- free pair of neutral potassium and calcium atoms, lowest electronic state identified: scalar-relativistic r2SCAN E(next) − E(lowest) for the electron configurations found at R = 0.25 Å 0.20 eV, E(next) − E(lowest) for the electron configurations found at R = 0.3 Å 0.89 eV, E(next) − E(lowest) for the electron configurations found at R = 0.35 Å 0.86 eV, E(next) − E(lowest) for the electron configurations found at R = 0.4 Å 0.27 eV, E(next) − E(lowest) for the electron configurations found at R = 0.45 Å 0.47 eV, E(next) − E(lowest) for the electron configurations found at R = 0.7 Å 0.26 eV
- free pair of neutral rubidium and tantalum atoms, lowest electronic state identified: scalar-relativistic r2SCAN E(next) − E(lowest) for the electron configurations found at R = 1.8 Å 0.81 eV, E(next) − E(lowest) for the electron configurations found at R = 2 Å 0.31 eV, E(next) − E(lowest) for the electron configurations found at R = 2.2 Å 0.05 eV, E(next) − E(lowest) for the electron configurations found at R = 2.4 Å 0.13 eV, E(next) − E(lowest) for the electron configurations found at R = 2.6 Å 0.22 eV, E(next) − E(lowest) for the electron configurations found at R = 2.8 Å 0.25 eV
- free pair of neutral aluminum and strontium atoms, lowest electronic state identified: scalar-relativistic r2SCAN E(next) − E(lowest) for the electron configurations found at R = 0.6 Å 0.37 eV, E(next) − E(lowest) for the electron configurations found at R = 0.7 Å 0.44 eV, E(next) − E(lowest) for the electron configurations found at R = 0.8 Å 0.20 eV, E(next) − E(lowest) for the electron configurations found at R = 0.9 Å 0.54 eV, E(next) − E(lowest) for the electron configurations found at R = 1 Å 0.47 eV, E(next) − E(lowest) for the electron configurations found at R = 1.1 Å 0.45 eV
- free pair of neutral sodium and cesium atoms, lowest electronic state identified: scalar-relativistic r2SCAN E(next) − E(lowest) for the electron configurations found at R = 0.45 Å 0.14 eV, E(next) − E(lowest) for the electron configurations found at R = 0.5 Å 0.74 eV, E(next) − E(lowest) for the electron configurations found at R = 0.6 Å 0.52 eV, E(next) − E(lowest) for the electron configurations found at R = 0.7 Å 0.57 eV, E(next) − E(lowest) for the electron configurations found at R = 0.8 Å 0.22 eV, E(next) − E(lowest) for the electron configurations found at R = 0.9 Å 0.16 eV